Calculated properties

Pt<sub>3</sub>Cu<sub>2</sub> in R-3m, rhombohedral / PET-OMAD-S (machine-learned potential) / formation energy: -0.05 eV/atom
Ru<sub>2</sub>PdSi<sub>2</sub> in P4/mbm, tetragonal / rMS-RPBEl (remark: doubtful: it includes the strain energy of another functional's geometry) / formation energy: -0.50 eV/atom
Mg<sub>3</sub>Ag<sub>2</sub>P<sub>2</sub>Se in P4/mmm, tetragonal / DFT-PBEsol / formation energy: -0.46 eV/atom
Hf<sub>2</sub>TaWS<sub>8</sub> in P3m1, trigonal / r2SCAN-L (remark: doubtful: it includes the strain energy of another functional's geometry) / formation energy: -1.28 eV/atom